Simulation summary

crystal  case  functional  remark  mean nearest-neighbor distance of Mg [Å]  displacement of Mg from the lattice site [Å]  mean nearest-neighbor distance of the replaced atom in the undoped host [Å]
P-4m2 InAlP$_{2}$ with 6.8×10²⁰ Mg atoms/cm³ occupying 6.25% of the Al positions  neutral dopants periodically arranged in the ordered alloy, cell fixed to the undoped r2SCAN one, site point group -42m  DFT-r2SCAN  not checked against measurements  2.508  0.00  2.389
F-43m AlAs containing 6.8×10²⁰ cm⁻³ of Mg_Al defects (3.12% of Al sites)  periodic dopant array, charge state q = 0, cell fixed to the undoped r2SCAN lattice, local symmetry -43m  DFT-r2SCAN  not checked against measurements  2.555  0.00  2.459